Calculated properties

## tetragonal Ba2FeMoO6 (I4/mmm)
r2SCAN+U results
density ρ: 6.42 g/cm³
decomposition energy (negative if stable): -6 meV atom⁻¹

## tetragonal CsIBr (I4/mmm)
r²SCAN results
density ρ: 3.76 g/cm³
decomposition energy (negative if stable): 6 meV atom⁻¹
crystal binding energy relative to isolated atoms: 2.46 eV per atom

## tetragonal BaV2H5O (I4_1md)
r²SCAN results
density ρ: 4.29 g/cm³
crystal binding energy relative to isolated atoms: 3.69 eV per atom

## MgHgI2 (P-3m1)
r2SCAN+rVV10 results
density ρ: 5.62 g/cm³
decomposition energy (negative if stable): 87 meV atom⁻¹
crystal binding energy relative to isolated atoms: 2.20 eV per atom

## monoclinic RbPO3 (P2_1/c)
r2SCAN+rVV10 results
density ρ: 3.40 g/cm³
crystal binding energy relative to isolated atoms: 5.07 eV per atom

## trigonal NaSr2NI2 (P-3m1)
r²SCAN results
density ρ: 4.52 g/cm³
decomposition energy (negative if stable): 34 meV atom⁻¹
crystal binding energy relative to isolated atoms: 3.32 eV per atom

## trigonal ScOs2C2 (P-3m1), spin polarisation off
r²SCAN results
density ρ: 12.22 g/cm³
crystal binding energy relative to isolated atoms: 7.14 eV per atom
DOS at the Fermi level: 0.567 per eV per atom

## monoclinic Cs6GaSb3 (P2_1/m)
r2SCAN+rVV10 results
density ρ: 4.73 g/cm³
decomposition energy (negative if stable): -59 meV atom⁻¹
crystal binding energy relative to isolated atoms: 2.24 eV per atom

## monoclinic Ba2SiO4 (P2_1/m)
GGA-PBE results
density ρ: 4.68 g/cm³
decomposition energy (negative if stable): 48 meV atom⁻¹
crystal binding energy relative to isolated atoms: 5.91 eV per atom
experiment: Ba2SiO4 (Pnma): density 5.4 g/cm³

## tetragonal KNi2P2 (P4/mmm)
r2SCAN+rVV10 results
density ρ: 4.09 g/cm³
decomposition energy (negative if stable): 83 meV atom⁻¹
crystal binding energy relative to isolated atoms: 4.04 eV per atom
DOS at the Fermi level: 0.21 per eV per atom

## tetragonal YOBr (I4/mmm)
r2SCAN+D3 results
density ρ: 4.46 g/cm³
decomposition energy (negative if stable): 23 meV atom⁻¹

## orthorhombic LiCa3Fe2N3 (Cccm)
r²SCAN results
density ρ: 3.33 g/cm³
decomposition energy (negative if stable): 34 meV atom⁻¹
crystal binding energy relative to isolated atoms: 4.23 eV per atom